4H-Ge in P63/mmc, neutral H interstitial, 32-atom cell, from the pure elements / RPBE (remark: doubtful: it includes the strain energy of another functional's geometry) / E_f 1.46 eV
ζ′-Au5Sn, neutral V_Au (next to 9 Au and 3 Sn), 24-atom supercell, Au-rich conditions / DFT (PBE) (remark: doubtful: it includes the strain energy of another functional's geometry) / E_f 0.50 eV
2H-MoTe2 in P6_3/mmc, neutral F_i, biaxially strained by +2% in the (0001) plane, supercell of 24 atoms, tellurium-rich / PET-MAD-S 1.6 (machine-learned potential) (remark: doubtful: it includes the strain energy of another functional's geometry) / E_f -0.97 eV
tetragonal SrPd2Ge2 in I4/mmm, neutral Sr_i, 25-site supercell, all Δμ = 0 relative to the elemental phases / DFT (PBEsol) / E_f 3.31 eV
cubic ZrCo2 in Fd-3m, neutral Co_Zr, 24-atom supercell, Co-rich conditions / TPSS (remark: doubtful: it includes the strain energy of another functional's geometry) / E_f -0.04 eV
orthorhombic Pd2Si in Pnma, neutral V_Si, 24-atom supercell, Pd-rich conditions / DFT (PBEsol) / E_f 0.13 eV
monoclinic CdHgZn2S4 in Cm, neutral V_S (next to 3 Cd and 1 Zn), +1% biaxial (10-10) strain, 32-atom supercell, elemental reference states / DFT (PBE) (remark: doubtful: it includes the strain energy of another functional's geometry) / E_f 2.14 eV
tetragonal Pb2SSe in P4/mmm, neutral Se_Pb (next to 2 S and 4 Se), 32-site supercell, all Δμ = 0 relative to the elemental phases / MACE-MPA-0 (machine-learned potential) / E_f 2.19 eV
trigonal InGa3Se4 in P3m1, neutral V_Ga (site 1 of 3), -1% biaxial (0001) strain, 32-atom supercell, elemental reference states / PET-OMat-S+D3(BJ) (machine-learned potential) / E_f 2.32 eV
trigonal Ag5Pb2O6 in P-31m, neutral Ag_Pb, 26-site supercell, all Δμ = 0 relative to the elemental phases / PET-OMat-S (machine-learned potential) / E_f 2.81 eV
monoclinic MgZn2O3 in P2_1, neutral V_Zn (site 2 of 2), 24-site supercell, all Δμ = 0 relative to the elemental phases / DFT (PBE) / E_f 5.45 eV
kesterite Cu2ZnSnS4, neutral V_Sn, 32-site supercell, all Δμ = 0 relative to the elemental phases / PET-OMat-S (machine-learned potential) / E_f 3.13 eV
trigonal WMo3SeTe7 in P3m1, neutral V_Te (site 1 of 7), 36-site supercell, all Δμ = 0 relative to the elemental phases / DFT (PBEsol) (remark: doubtful: it includes the strain energy of another functional's geometry) / E_f 2.25 eV
rhombohedral WC in R3m, neutral C_i, 28-atom supercell, C-rich conditions / DFT (LDA) (remark: doubtful: it includes the strain energy of another functional's geometry) / E_f 4.04 eV
orthorhombic Ta10Ge3Si3 in Fmm2, neutral V_Ta (next to 2 Ge, 3 Si and 6 Ta), 32-site supercell, all Δμ = 0 relative to the elemental phases / revTPSS (remark: doubtful: it includes the strain energy of another functional's geometry) / E_f 3.28 eV
Pt8GeSi3 in C2/m, neutral Si vacancy (site 2 of 2), 24-atom cell, from the pure elements / DFT (r2SCAN) / E_f 2.87 eV